Calculated properties

Q: What does r2SCAN meta-GGA give for GdLuCu2O2Te2 (P4mm)?
A: The electrons per atom (filled shells, Te 5s) is 1.7, the band centre from the valence band top (filled shells, Te 5s) is -11.94 eV, the electrons per atom (filled shells, Te 5p) is 4.8 and the band centre from the valence band top (filled shells, Te 5p) is -3.44 eV.

Q: What does r2SCAN meta-GGA give for orthorhombic BeInO4P (Pna21)?
A: The electrons per atom (filled shells, In 5s) is 1.6, the band centre from the valence band top (filled shells, In 5s) is -2.44 eV, the electrons per atom (filled shells, In 5p) is 0.7, the band centre from the valence band top (filled shells, In 5p) is -3.76 eV, the electrons per atom (filled shells, P 3p) is 1.1 and the band centre from the valence band top (filled shells, P 3p) is -7.55 eV.

Q: What does r2SCAN meta-GGA give for tetragonal IrPt3Rh12 (P4/mmm)?
A: The electrons per atom (filled shells, Rh 4d) is 8.1, the band centre from the Fermi level (filled shells, Rh 4d) is -3.07 eV, the electrons per atom (filled shells, Ir 5d) is 7.8, the band centre from the Fermi level (filled shells, Ir 5d) is -3.72 eV, the electrons per atom (filled shells, Pt 5d) is 8.8 and the band centre from the Fermi level (filled shells, Pt 5d) is -4.06 eV.

Q: What does r2SCAN meta-GGA give for Pd6Sb2As (P-62m)?
A: The electrons per atom (filled shells, As 4s) is 1.7, the band centre from the Fermi level (filled shells, As 4s) is -11.93 eV, the electrons per atom (filled shells, As 4p) is 3.5 and the band centre from the Fermi level (filled shells, As 4p) is -4.88 eV.